Simulation summary

* Pb2Sn2Se3Te (space group Pmmm), neutral Te-on-Sn antisite, 32-atom cell, from the pure elements: LDA (remark: doubtful) formation energy E_f 1.13 eV
* Ge15Si (space group Cm), neutral missing Si atom (v(Si)), 64-atom supercell, Ge-rich conditions: SOGGA11 (remark: doubtful: it includes the strain energy of another functional's geometry) formation energy E_f 1.86 eV
* InZnTi4O2 (space group P-6m2): v2-sregTM average DOS within approximately ±0.4 eV of the Fermi level 0.678 states/eV per atom
* magnesium dicarbide (MgC2) (space group P42/mnm), Co substituting for Mg (Co(Mg)), 1 of 16 replaced: r²SCAN total spin moment per cell 1 μB, largest on-site spin moment 1.036 μB